Calculated properties

* O7 Sr3 Zr2 [I4/mmm, tetragonal]: DFT-r2SCAN total magnetic moment per atom 0.00 μ_B/atom
* Al1 Au1 In1 [F-43m, cubic]: DFT-r2SCAN total magnetic moment per atom 0.00 μ_B/atom